Calculated properties

chalcopyrite ZnGeP2(110) slab (I-42d, no. 122), 3.8-Å-thick slab; DFT (PBE) (remark: doubtful: it includes the strain energy of another functional's geometry); surface energy: 0.57 J m-2
rutile GeO2(101) slab, 9.7-Å-thick slab; PET-OMAD-S (machine-learned potential); surface energy: 1.61 J m-2
AgFeAs (P4/nmm), (001) surface, 18.0 Å film; DFT (PBE) (remark: doubtful: it includes the strain energy of another functional's geometry); surface energy: 0.67 J m-2
Al2Ru4NbTi(11-20) slab (R-3m, no. 166), 6.4-Å-thick slab; DFT (PBEsol); surface energy: 2.73 J m-2
Fe(001) slab (Fm-3m, no. 225), 3.4-Å-thick slab; DFT (PBE) (remark: doubtful: it includes the strain energy of another functional's geometry); surface energy: 2.18 J m-2 [observed: Fe (Im-3m): mean surface energy = 2.1 J/m² (generally measured just below the melting point)]
epsilon-SnCu3(100) slab (Pmmn, no. 59), 6.4-Å-thick slab; PET-OMAD-S (machine-learned potential); surface energy: 1.02 J m-2
rocksalt AgCl(001) slab, 8.4-Å-thick slab; DFT (PBE); surface energy: 0.12 J m-2
AcH2(111) slab (Fm-3m, no. 225), 10.1-Å-thick slab; LDA+SOC; surface energy: 0.72 J m-2
W3Ti2(100) slab (C2/m, no. 12), 12.9-Å-thick slab; DFT (PBE) (remark: doubtful: it includes the strain energy of another functional's geometry); surface energy: 3.36 J m-2
chalcopyrite SnZnAs2(110) slab (I-42d, no. 122), 4.1-Å-thick slab; SCAN (remark: doubtful: it includes the strain energy of another functional's geometry); surface energy: 0.56 J m-2
D022 TaAl3 (I4/mmm), (100) surface, 11.5 Å film; RPBE (remark: doubtful: it includes the strain energy of another functional's geometry); surface energy: 1.94 J m-2
CaBaF4(11-20) slab (R-3m, no. 166), 4.1-Å-thick slab; PET-OMat-S (machine-learned potential); surface energy: 0.30 J m-2
Cd3Pd(111) slab (Pm-3m, no. 221), 4.8-Å-thick slab; PET-MAD-S 1.6 (machine-learned potential); surface energy: 0.73 J m-2
PtSeTe(11-20) slab (P3m1, no. 156), 7.8-Å-thick slab; PW91 (remark: doubtful: it includes the strain energy of another functional's geometry); surface energy: 0.87 J m-2
Al2YSi2(11-20) slab (P-3m1, no. 164), 6.3-Å-thick slab; SevenNet-0 (machine-learned potential); surface energy: 0.91 J m-2
alpha-AlF3(10-10) slab (R-3c, no. 167), 7.1-Å-thick slab; PET-OMat-S (machine-learned potential); surface energy: 0.85 J m-2
eta-Sn4Au(110) slab (Ccce, no. 68), 8.6-Å-thick slab; SevenNet-0 (machine-learned potential); surface energy: 0.22 J m-2
HfTiCN(110) slab (P4/mmm, no. 123), 9.0-Å-thick slab; DFT (PBE); surface energy: 1.30 J m-2
Al4P2AsSb(010) slab (Cm, no. 8), 10.1-Å-thick slab; DFT (PBEsol) (remark: doubtful: it includes the strain energy of another functional's geometry); surface energy: 0.74 J m-2
InBP2(11-20) slab (R3m, no. 160), 5.4-Å-thick slab; optB86b-vdW (remark: doubtful: it includes the strain energy of another functional's geometry); surface energy: 0.34 J m-2
Ga2NbSc(110) slab (P4/mmm, no. 123), 6.1-Å-thick slab; DFT (PBE) (remark: doubtful: it includes the strain energy of another functional's geometry); surface energy: 1.17 J m-2
Cu(110) slab, 3.8-Å-thick slab; DFT-LDA (remark: doubtful: it includes the strain energy of another functional's geometry); surface energy: 2.13 J m-2 [observed: Cu (Fm-3m): mean surface energy = 1.73 J/m² (at high temperature, zero creep)]
Ge3C(11-20) slab (P3m1, no. 156), 3.6-Å-thick slab; DFT (PBEsol); surface energy: 0.56 J m-2
NiCoSi2(100) slab (P2_1, no. 4), 13.2-Å-thick slab; DFT (PBE); surface energy: 1.81 J m-2
Si2CGe(11-20) slab (P3m1, no. 156), 5.2-Å-thick slab; DFT (PBE); surface energy: 0.55 J m-2
ZrNi4As2 (P42/mnm), (001) surface, 9.3 Å film; DFT (PBEsol); surface energy: 1.89 J m-2
Zr2HfN3(001) slab (I4/mmm, no. 139), 6.9-Å-thick slab; DFT (PBE); surface energy: 1.43 J m-2
ZrS(110) slab (P4/nmm, no. 129), 5.1-Å-thick slab; SevenNet-0 (machine-learned potential); surface energy: 0.38 J m-2
CdSiBi2(110) slab (I-42d, no. 122), 9.2-Å-thick slab; PET-OMat-S+D3(BJ) (machine-learned potential); surface energy: 0.43 J m-2
InScY2N4(100) slab (I4/mmm, no. 139), 4.8-Å-thick slab; DFT (PBE); surface energy: 0.83 J m-2
wurtzite MgTe(10-10) slab, 12.0-Å-thick slab; WC (remark: doubtful: it includes the strain energy of another functional's geometry); surface energy: 0.32 J m-2
AuCoMoTi(110) slab (P4mm, no. 99), 4.5-Å-thick slab; SevenNet-l3i5 (machine-learned potential); surface energy: 1.65 J m-2